Calculated properties

## cubic aluminium arsenide, nearest-neighbor Si_{Al}–C_{As} pair, charge 0, C3v symmetry, local vibrational mode: the 5th highest of 5 found about its light atoms, in a phonon gap
r²SCAN results
remark: further local modes may be missing
proportion of the vibrational mode's kinetic energy localised on the silicon of the defect: 0.22
fractional contribution to the mode's kinetic energy from the largest contributor of 3 aluminum atoms 2.09 Å from the defect's carbon: 0.11
kinetic energy distribution (KED) fraction for the 2nd most contributing of 3 Al atoms located 2.09 Å from the defect C: 0.11
mode kinetic energy fraction on Al at 2.09 Å from the defect C atom (3rd highest value among 3 such neighbors): 0.10
proportion of the vibrational mode's kinetic energy localised on the carbon of the defect: 0.09
modal KE fraction (nearby As, higher value of 2): 0.06

## bare (010) β-Ga2O3, surface Ga atom (bonded to 5 O; 1.7 Å below the adsorbate-free surface's top heavy atom) beside reacted TaCl5 (split into Cl4Ta (on Ga and O) and Cl (on Ga)), θ = 0.73 nm⁻²
PBEsol ΔSCF on r2SCAN+rVV10 geometries results
remark: its lab check passed, but had no case like this; the surface is metastable, as it has a lower form; its calibration, in a metal, may not carry over; other products may be lower
Ga 2p3/2 binding energy (referenced to the vacuum level of the adsorbate-free surface, calibrated to one measured line): 1123.29 eV

## MoSi2(s) formation via MoI4(g) + 12 SiHCl3(g) → MoSi2(s) + 6 SiCl4(g) + 4 SiCl3I(g) + 6 H2(g)
ωB97M-V with measured sublimation enthalpies and rev-vdW-DF2's formation energy of the solid results
remark: this method missed its lab check
change in enthalpy on reaction, ΔH, at 298 K: -3.99 eV

## Si2Cl6 on F-functionalized α-cristobalite SiO2(101) (4.9 F per nm²), molecular adsorption, coverage 0.61 nm⁻²
r2SCAN+rVV10 results
sum of the net atomic Bader charges over the adsorbate: 0.04 e
adsorption-induced vacuum level shift: -0.05 eV